Simulation summary

r²SCAN+rVV10//rev-vdW-DF2 gives the reaction Al(N(CH3)2)(Me-amd)* → Al(N(CH3)2)* + Me-amd* on Al/Ru-terminated RuAl(110) (Me-amd: N,N'-dimethylacetamidinate) (remark: the same calculation in rev-vdW-DF2 missed its lab check; the slab's lower magnetic state isn't used) an E$_a$ from the adsorbed reactant of 0.60 eV.
optB88-vdW//rev-vdW-DF2 gives the reaction AlBrI* → AlBr* + I* on Al-terminated D023-ZrAl3(110) (remark: the same calculation in rev-vdW-DF2 missed its lab check) an E$_a$ from the adsorbed reactant of 0.15 eV.
optB88-vdW//rev-vdW-DF2 predicts that the reaction iPr-amd* → CH3CH(CH3)NCCH3* + CH3CH(CH3)N* on Ni/Si-terminated NiSi(010) (axes b < a < c) (iPr-amd: N,N'-diisopropylacetamidinate) (remark: the same calculation in rev-vdW-DF2 missed its lab check) has an E$_a$ from the adsorbed reactant of 0.75 eV.
RPBE//rev-vdW-DF2 predicts that SiBr$_2$(CH$_3$)$_2$(a) → SiBr$_2$CH$_3$(a) + CH$_3$(a) on the tungsten (110) surface (remark: the path may rise further; only an estimate, as no saddle converged; further bonds break past the saddle; the reactant is unbound in this method, so this means little) has an E$_a$ from the adsorbed reactant of 0.73 eV.
RPBE//rev-vdW-DF2 predicts that Rh(acac)(CO)$_2$* → Rh(acac)(CO)* + CO* (acac = acetylacetonate) on Rh(211) with a preadsorbed NH layer of 7.9 per nm² (1.78 nm² cell, acac: acetylacetonate) (remark: the barrier may be too high, as the path starts above the reactants' lowest state; the layer rearranges into a higher form than its reference, and a lower one may exist) has an E$_a$ from the adsorbed reactant of 0.57 eV and a saddle-point energy with respect to the gaseous reactant of 0.58 eV.
rev-vdW-DF2 predicts that the dissociation of adsorbed SiCl$_3$I into adsorbed SiCl$_3$ and I on Mo/Si-terminated tetragonal MoSi$_2$(110) (remark: this method missed its lab check) has an E$_a$ from the adsorbed reactant of 0.16 eV and a saddle-point energy with respect to the gaseous reactant of -2.14 eV.
rev-vdW-DF2 gives CH$_3$CH$_2$I(a) → CH$_3$CHI(a) + H(a) on the Pt(111) facet (remark: this method missed its lab check) an E$_a$ from the adsorbed reactant of 1.01 eV and a saddle-point energy with respect to the gaseous reactant of -0.20 eV.
RPBE//rev-vdW-DF2 gives the reaction Ir(MeCp)(chd)* → Ir(MeCp)* + chd* on Ir(111) precovered with 1.2 (MeCp) per nm² (1.61 nm² cell, chd: 1,3-cyclohexadiene) (remark: the path may rise further; only an estimate, as no saddle converged; the reactant is unbound in this method, so this means little) an E$_a$ from the adsorbed reactant of 1.79 eV.
optB88-vdW//rev-vdW-DF2 gives the reaction CH4* → CH3* + H* on Si-terminated MnP-type RhSi(011) (axes b < a < c) precovered with 8.8 CH3 per nm² (1.58 nm² cell) (remark: the same calculation in rev-vdW-DF2 missed its lab check on clean surfaces' barriers; the layer rearranges into a lower form than its reference; the layer has a lower arrangement that the search missed; the barrier may be too high, as the path starts above the reactants' lowest state; counts from the reactant's rearranged layer; the top may be too high, as its layer is in a higher form than the reactant's; the search may have missed a lower arrangement of the layer; the barrier may be too low, as DFT didn't follow the whole path) an E$_a$ from the adsorbed reactant of 2.07 eV.
optB88-vdW//rev-vdW-DF2 predicts that the reaction Mo(NH2)(HI)I3* → Mo(NH2)I3* + HI* on Mo/N-terminated β-Mo2N(001) (remark: the same calculation in rev-vdW-DF2 missed its lab check; the program warned about an electronic state; only an estimate, as no saddle converged) has an E$_a$ from the adsorbed reactant of 0.19 eV.
r²SCAN+rVV10//rev-vdW-DF2 gives the reaction Cu(hfac)(cod)* → Cu(cod)* + hfac* on Al-terminated θ-CuAl2(001) precovered with 21.9 Cu per nm² (1.83 nm² cell, cod: 1,5-cyclooctadiene, hfac: hexafluoroacetylacetonate) (remark: the same calculation in rev-vdW-DF2 missed its lab check on clean surfaces' barriers; the surface itself rearranges; the layer rearranges into a lower form than its reference; an adsorbed state may be short-lived; it may split as it lands; the saddle has no imaginary mode on a rigid slab; counts from the reactant's rearranged layer; the layer is metastable; an earlier saddle may be higher; the top lies below the separated reactants or products) an E$_a$ from the adsorbed reactant of -0.02 eV.
optB88-vdW//rev-vdW-DF2 gives the splitting of surface-bound CH$_3$OH into surface-bound CH$_3$O and H on the ruthenium (0001) surface already carrying 1.9 cyclopentadienyl ligands per square nanometer (1.59 nm² surface supercell) (remark: the same calculation in rev-vdW-DF2 missed its lab check on clean surfaces' barriers) an E$_a$ from the adsorbed reactant of 0.51 eV and an E$_a$,rev (from separately adsorbed products) of 1.19 eV.
optB88-vdW//rev-vdW-DF2 predicts that the cleavage of Al(CH$_3$)$_2$Cl* into Al(CH$_3$)$_2$* and Cl* on the (110) face of Al/Ni-terminated NiAl predosed with 1.2 iPr-amd per square nanometre (1.64 nm² cell, iPr-amd: N,N'-diisopropylacetamidinate) (remark: the same calculation in rev-vdW-DF2 missed its lab check on clean surfaces' barriers) has an E$_a$ from the adsorbed reactant of 0.45 eV and a saddle-point energy with respect to the gaseous reactant of -0.50 eV.
optB88-vdW//rev-vdW-DF2 gives the surface reaction HCOOH(ad) → HCOO(ad) + H(ad) on ethylbenzene-modified Mo(321) (1.2 molecules nm⁻²) (1.67 nm² cell, PhEt: ethylbenzene) (remark: the same calculation in rev-vdW-DF2 missed its lab check on clean surfaces' barriers) an E$_a$ from the adsorbed reactant of 0.48 eV and an E$_a$,rev (from separately adsorbed products) of 1.95 eV.
RPBE//rev-vdW-DF2 gives the elementary step Ni(cyclo[C(CHCH$_3$)CHCHCHCH])* → Ni* + cyclo[C(CHCH$_3$)CHCHCHCH]* over Ni$_2$Al$_3$(10$\bar{1}$1) with Al termination (remark: the surface itself rearranges) an E$_a$ from the adsorbed reactant of 1.49 eV.
rev-vdW-DF2 gives SiH$_2$I$_2$* → SiHI$_2$* + H* on Co/Si-terminated CoSi(100) with 0.6 iPr-dad per nm² (1.56 nm² cell, iPr-dad: 1,4-diisopropyl-1,4-diazabutadiene) (remark: this method missed its lab check on clean surfaces' barriers; an adsorbed state may be short-lived; it may split as it lands) an E$_a$ from the adsorbed reactant of 0.23 eV.
RPBE//rev-vdW-DF2 gives CH$_3$NH$_2$* → CH$_2$NH$_2$* + H* on Si/Ti-terminated Ti$_5$Si$_3$(0001) (remark: the program warned about an electronic state) an E$_a$ from the adsorbed reactant of 0.84 eV and a saddle-point energy with respect to the gaseous reactant of 0.00 eV.
rev-vdW-DF2 predicts that the reaction SiH3Cl* → SiH3* + Cl* on Si-terminated PtSi(011) (axes b < a < c) precovered with 6.3 Cl per nm² (1.58 nm² surface supercell) (remark: this method missed its lab check on clean surfaces' barriers; the surface itself rearranges) has an E$_a$ from the adsorbed reactant of 1.87 eV, a saddle-point energy with respect to the gaseous reactant of 1.61 eV and a change in apparent activation energy relative to the clean surface, both measured from the gas phase of 1.49 eV.
RPBE//rev-vdW-DF2 gives the decomposition of surface-bound Nb(CH$_3$)$_3$Cl$_2$ to surface-bound Nb(CH$_3$)$_3$Cl and Cl on Si-terminated NbSi$_2$(10$\bar{1}$2) bearing an Cl precoverage of 7.8 per nm² (1.53 nm² surface supercell) (remark: the surface itself rearranges; an adsorbed state may be short-lived; the layer has a lower arrangement that the search missed; the layer rearranges into a higher form than its reference, and a lower one may exist; the reactant is unbound in this method, so this means little) an E$_a$ from the adsorbed reactant of 5.71 eV.
r²SCAN+rVV10//rev-vdW-DF2 predicts that the reaction TiCp2(NH)* → TiCp(NH)* + (Cp)* on N/Ti-terminated TiN(100) (remark: the same calculation in rev-vdW-DF2 missed its lab check) has an E$_a$ from the adsorbed reactant of 0.26 eV.
r²SCAN+rVV10//rev-vdW-DF2 gives the reaction CoCp(CO)2* → CoCp(CO)* + CO* on Si-terminated CoSi2(111) precovered with 5.4 CH3 per nm² (1.49 nm² surface supercell) (remark: the same calculation in rev-vdW-DF2 missed its lab check on clean surfaces' barriers; the surface itself rearranges) an E$_a$ from the adsorbed reactant of 0.22 eV, a saddle-point energy with respect to the gaseous reactant of -1.03 eV and a change in apparent activation energy relative to the clean surface, both measured from the gas phase of -0.37 eV.
RPBE//rev-vdW-DF2 gives dissociation of adsorbed Al(CH$_3$)$_2$Cl into Al(CH$_3$)$_2$* and Cl* on Al-terminated Al$_3$Ti(110) bearing 3.6 CH$_3$CH(CH$_3$)O per nm² (1.4 nm² surface supercell) (remark: the layer rearranges into a higher form than its reference, and a lower one may exist; an adsorbed state may be short-lived; the saddle has no imaginary mode on a rigid slab; the reactant is unbound in this method, so this means little) an E$_a$ from the adsorbed reactant of 0.62 eV.
RPBE//rev-vdW-DF2 gives the dissociation of CH$_2$CCHC* into CHCCHC* and H* on the Si-terminated HfSi(210) surface (lattice parameters b < c < a) an E$_a$ from the adsorbed reactant of 1.49 eV.
RPBE//rev-vdW-DF2 predicts that dissociation of adsorbed MoOBr into MoO* and Br* on Si-terminated Mo$_5$Si$_3$(110) (remark: the barrier may be too low, as DFT didn't follow the whole path) has an E$_a$ from the adsorbed reactant of 0.85 eV.